Simulation summary

| Compound | Case | Functional | Remark | Result |
|---|---|---|---|---|
| AlCl3 adsorbed on H-terminated Ge(100)-(2×1) with one H per dimer atom | coverage 0.78 per nm², intact | ωB97M-V//r²SCAN+rVV10 | not checked against measurements | adsorption energy E_ads, with ½ E(Al2Cl6) as the adsorbate reference -0.23 eV |
| the gas-phase dissociative ionization e⁻ + Al(O)Me → AlMe⁺ + O + 2 e⁻ | - | r²SCAN-D4//ωB97X-D3(BJ) | not checked against measurements | 0 K thermochemical limit for the reaction 12.98 eV |